| compound | symmetry | case | theory | calculated energy band gap [eV] |
|---|---|---|---|---|
| monoclinic YWN₃ | C2/c | (001) slab, 8.7-Å-thick slab | DFT-HSE06 | 2.57 |
| rhombohedral RuNi₂Cu | R3m | - | PBEsol+DMFT | 0.00 |
| monoclinic ordered Hf₀.₅Ti₀.₅S₂ | C2/m | isolated sheet, 3 monolayers | SCAN+rVV10 | 0.64 |
| orthorhombic Sc₂SbSe | Pnma | (001) slab, 13.4-Å-thick slab | DFT-PBEsol | 0.00 |
| monoclinic GaAl₂As₃ | Cm | - | DD-r2SCANH | 2.22 |
| tetragonal NbW₃Co₈ | P4̄m2 | - | HISS | 0.00 |
| MgZn3SeTe3 | Pmm2 | - | WC | 1.25 |
| Hf2TaIr | P4/mmm | (110) surface, 6.9 Å film | DFT-HSE06 | 0.00 |
| tetragonal Ti₄FePd₃ | P4/mmm | (110) slab, 8.0-Å-thick slab | DFT-HSE06 | 0.00 |
| tetragonal hafnium monosulfide | I4₁md | (110) slab, 8.3-Å-thick slab | DFT-HSE06 | 0.23 |
| V₄Rh₅ | - | (100) slab, ≈8-Å-thick layer, film plane {110} in the underlying cubic frame, outermost Rh exchanged for Ir | DFT-PBEsol | 0.00 |
| tetragonal BaCu₂Sb₂ | P4/nmm | (100) slab, 4.6-Å-thick slab | DFT (LDA) | 0.00 |